Calculations on the reaction Zr(hfac)4* → Zr vacancy + Zr(hfac)4(g) at a top Zr atom (originally bonded to 6 F) on β-phase ZrF4(-111) (cell area 1.80 nm²) with HSE06-D3(BJ)//r²SCAN+rVV10 (remark: not checked against measurements; crowded by its periodic images) yield a desorption energy of the volatile etch product of 1.10 eV.
Calculations on the reaction Hf(N2H4)2* + 4 Cl* → Hf vacancy + HfCl4(N2H4)2(g) at a top Hf atom (originally bonded to 4 O and 3 Cl) on chlorinated (-111) facet of m-HfO2 carrying 9.2 Cl per square nanometre (cell area 1.31 nm²) with RPBE//r²SCAN+rVV10 (remark: not checked against measurements; includes the strain of a crowded layer; may include a rearrangement of the surface) yield a desorption energy of the volatile etch product of -0.18 eV.